First-principles data

Task: estimate the LDA result for Sc2Ti2Ni7Pd5 (I-42m).
Answer: density of states within about 0.4 eV of the Fermi level 0.794 states/eV per atom

Q: What does optB86b-vdW give for Hf4CP (I41md)?
A: The density of states within about 0.4 eV of the Fermi level is 0.467 states/eV per atom.